First-principles data

Hf2N2Se [Immm, No. 71] by r²SCAN+D3(BJ) -> static permittivity 24.8
HfSnPt2Se8 [P2/m], +1.2% uniaxial strain along [100] by r²SCAN+D3(BJ) (remark: without LO-TO splitting) -> top optical phonon 239 cm⁻¹
ordered Ti3Mo0.5W1.5Al [I4mm, No. 107] by r²SCAN+SOC -> volume 16.1 Å³ per atom
TiTaNb2C2 [P3m1, No. 156] by PET-OMAD-S (machine-learned potential) (remark: without LO-TO splitting) -> top optical phonon 647 cm⁻¹
In6As5Sb [P3m1, No. 156] by r²SCAN (remark: without LO-TO splitting) -> top optical phonon 227 cm⁻¹
LaYSbC2 [I4mm, No. 107] by vdW-DF2 -> volume 23.8 Å³ per atom
Li2TlI3 [P-4m2, No. 115], under 4 GPa by AM05 -> lowest optical phonon at the zone centre (negative if imaginary) 15.13 cm⁻¹, mean electronic relative permittivity 4.849, long-wavelength refractive index (mean over directions) 2.202, birefringence (extraordinary less ordinary index) -0.109
Cs2RbSbF6 [Fm-3m] by r²SCAN -> density 4.270 g/cm³, mean distance to the nearest neighbour 2.488 Å, lattice constant a 9.701 Å, mean distance from the Sb site to its 6 nearest neighbours 2.193 Å